Calculated properties

r2SCAN+SOC gives In3GaAs3Sb (R3m) an energy of formation of -0.4 eV/atom.

r2SCAN meta-GGA gives ordered Mg$_{0.5}$Zn$_{0.5}$TlF$_{3}$ (#225) an energy of formation of -2.7 eV/atom.